Calculated properties

| crystal | symmetry | method | Mn²⁺ emission energy (r2SCAN+U) [eV] |
|---|---|---|---|
| K₂ZnI₄ | P2₁/m, No. 11 | r²SCAN+U, scaled to measurement | 2.27 |